Simulation summary

At the hybrid DFT (HSE06) level, a Ni dopant on a Pt site in Pt2B in P63/mmc (1 in 16) shows a ΔE_sub of 0.27 eV.
At the DFT (PBEsol) level, the (010) surface of Fe2CoPt3 in Cmmm (5.7 Å film) shows a surface energy per unit area of 2.56 J m-2.
According to TPSS, a Pd dopant on a Co site in CoNiSi4 in Pmmn (1 in 4) has a near-Fermi-level density of states (DOS, window half-width ≈ 0.4 eV) of 0.176 states/eV per atom.
According to DFT-LDA, the (110) surface of Zr4TiN5 in I4/m (20.1 Å film) has a near-Fermi-level density of states (DOS, window half-width ≈ 0.2 eV) of 0.415 states/eV per atom.
At the hybrid DFT (HSE06) level, a (010)-oriented Sc3NO3 surface in P21/m (7.8 Å film) shows an EA of 2.37 eV.
According to DFT (PBEsol), Sc6PtTe2 in P-62m (remark: without LO-TO splitting) has a highest phonon wavenumber at q = 0 (without LO–TO splitting) of 258 cm⁻¹.
According to DFT (r2SCAN), FeCu2Ga3 in P4/mmm has an average volume per atom of 12.6 Å³ per atom.
At the DFT (PBEsol) level, a Pb dopant on a Sn site in Pt2Sn3 in R-3c (1 in 18) shows a ΔE_sub of 0.58 eV.
According to r²SCAN-L, a neutral vacancy on the Pt sublattice in PtPd3In4 in R-3m (32-atom cell) has a near-Fermi-level density of states (DOS, window half-width ≈ 0.4 eV) of 0.378 states/eV per atom.
According to DFT (PBEsol), a (110)-oriented Au2Ag3Cu2 surface in Cmmm (12.0 Å film) has a surface energy per unit area of 1.30 J m-2.
At the PET-OMAD-S (machine-learned potential) level, TiAuAl in F-43m shows a Hill-averaged shear modulus GH of 64.84 GPa, a Young's modulus (Voigt–Reuss–Hill average) of 167.4 GPa, an elastic stiffness coefficient c11 of 198.4 GPa, an elastic stiffness coefficient c12 of 101.2 GPa, an elastic stiffness coefficient c44 of 78.64 GPa and a VRH Poisson's ratio of 0.291.
According to DFT (PBEsol), CrMo2Co5 in Cmmm has a total magnetic moment per atom of 0.09 μB/atom.
At the hybrid DFT (HSE06) level, Zn substituting for Sn (4-fold site) in La2Pd4Sn3Ge in C222 (1 in 9) shows a near-Fermi-level density of states (DOS, window half-width ≈ 0.4 eV) of 0.453 states/eV per atom.
According to HISS, a Bi dopant on a Ti site (site 1 of 4) in Ti7NbN8 in R-3m (14.3% Bi) has a near-Fermi-level density of states (DOS, window half-width ≈ 0.4 eV) of 0.250 states/eV per atom.
At the DFT-LDA level, Ca2Pb4TeSe3S2 in Pmm2 (remark: doubtful: it includes the strain energy of another functional's geometry) shows a mixing energy relative to Ca2Pb4Te3Se3 and Ca2Pb4Se3S3 in the Pmmm structure of -0.400 meV/atom.
At the DFT (r2SCAN) level, a Cd dopant on an Al site in LaYAl2 in P4/mmm (1 in 16) shows a near-Fermi-level density of states (DOS, window half-width ≈ 0.4 eV) of 0.481 states/eV per atom.
According to DFT (PBEsol), an In dopant on a Si site in CoAl6Si2 in P31m (1 in 12) (remark: doubtful) has a ΔE_sub of 0.89 eV.
At the DFT (PBEsol) level, a Zn dopant on an In site in Hf4In2BN in P-3m1 (1 in 8) shows a near-Fermi-level density of states (DOS, window half-width ≈ 0.4 eV) of 0.426 states/eV per atom.
According to hybrid DFT (HSE06), NpAsTe in P4/nmm has a maximum local spin moment of 3.435 μ_B.
According to BEEF-vdW, Pu2SOF2 in P-4m2 (remark: doubtful) has a near-Fermi-level density of states (DOS, window half-width ≈ 0.4 eV) of 1.305 states/eV per atom and a spin polarisation of the electronic states near the Fermi level of 100 %.
According to DFT (r2SCAN), UPtSn in P-62m has a near-Fermi-level density of states (DOS, window half-width ≈ 0.2 eV) of 0.835 states/eV per atom, a spin polarisation of the electronic states near the Fermi level of 62.04 % and a maximum local spin moment of 2.628 μ_B.
According to DFT (PBEsol), Sb substituting for As (site 2 of 2) in In8N3As5 in I-4m2 (1 in 10) has a near-Fermi-level density of states (DOS, window half-width ≈ 0.4 eV) of 0.251 states/eV per atom.
At the hybrid DFT (HSE06) level, the (100) surface of YMoN3 in Ama2 (5.6 Å film) shows a calculated Eg^dir of 2.372 eV.
According to PBEsol+DMFT, a neutral Al-on-Ti antisite in TiAl7 in Fm-3m (32-atom cell) has a largest lasting magnetic moment of any d shell in the paramagnetic regime of 0.226 μ_B and a largest instantaneous d-shell magnetic moment of 1.697 μ_B.
According to DFT (PBEsol), W4Rh5Zn in P4/mmm (remark: without LO-TO splitting) has a highest phonon wavenumber at q = 0 (without LO–TO splitting) of 241 cm⁻¹.
According to DFT (PBEsol), a (100)-oriented LaPdNiGe2 surface in P4/nmm (4.2 Å film) has a near-Fermi-level density of states (DOS, window half-width ≈ 0.2 eV) of 0.797 states/eV per atom.
According to DFT (PBEsol), a (010)-oriented NiCu5Al4 surface in Cm (6.1 Å film) has a work function φ of 4.67 eV.
At the rVV10 level, Zr2PdAl3 in R-3m shows a near-Fermi-level density of states (DOS, window half-width ≈ 0.4 eV) of 0.876 states/eV per atom.
At the PET-OMat-S (machine-learned potential) level, Cd4Au4InSn3 in P-43m shows an average volume per atom of 24.2 Å³ per atom.
According to rev-vdW-DF2, YZr2Zn9 in R-3m has a near-Fermi-level density of states (DOS, window half-width ≈ 0.4 eV) of 0.674 states/eV per atom.
At the DFT (r2SCAN) level, a (100)-oriented Co2Ni surface in I4/mmm (6.1 Å film) shows a near-Fermi-level density of states (DOS, window half-width ≈ 0.2 eV) of 0.875 states/eV per atom, a spin polarisation of the electronic states near the Fermi level of -71.16 % and a maximum local spin moment of 2.014 μ_B.
According to EV93, a (100)-oriented Sr2Sb surface in I4/mmm (4.9 Å film) has an E_vac − E_VBM of 2.13 eV.